{"compound": "scandium oxide Sc₂O₃", "space_group": "C2/m", "method": "r²SCAN", "magnetization M [Bohr magnetons per atom]": 0.00}
{"compound": "Sr5As2O2", "space_group": "Pbam", "method": "r²SCAN", "magnetization M [Bohr magnetons per atom]": 0.00}
{"compound": "bismuth nickel titanium oxide BiNi₂TiO₆", "space_group": "P1", "method": "r2SCAN+U+rVV10", "magnetization M [Bohr magnetons per atom]": 0.00}
{"compound": "yttrium titanium nitride Y₂TiN₂", "space_group": "Pbcm", "method": "r²SCAN", "magnetization M [Bohr magnetons per atom]": 0.00}